| Compound | System | Functional | Remark | Isotropic ²⁷Al hyperfine coupling a [MHz] | Axial ²⁷Al hyperfine coupling b (A∥ = a + 2b) [MHz] |
|---|---|---|---|---|---|
| AlN (aluminium nitride) | N<sub>i</sub>-N<sub>i</sub> pair, charge +1, spin 1/2, about C1 symmetry, nucleus: Al with 4 N at 1.85 to 1.88 Å, 2.91 Å from the atom with the most spin | DD-PBE0 on HSE06 geometries | the isotropic part lacks core polarization | 17.2 | 2.17 |